defective monoclinic Hf0.5Zr0.5O2 (P21/c) containing non-charge-compensated O vacancies, 1.56% of O sites, clamped to the polar phase's (111) plane at 0% biaxial strain, in its own lowest orientation, one quasi-random Hf16Zr16O63 cell
functional: r2SCAN+rVV10
remark: the monoclinic phase is strongly distorted
mean Born charge of hafnium: 5.28 e
mean Born charge of zirconium: 5.18 e
mean Born charge of oxygen: -2.66 e